First-principles data

compound  space group  functional  remark  density of states within about 0.4 eV of the Fermi level [states/eV per atom]
monoclinic Ir5Sc6Mg  C2/m, #12  HSE06  -  0.284
orthorhombic Sn2AlIn2Mg  Ibam, #72  HSE06  doubtful  0.279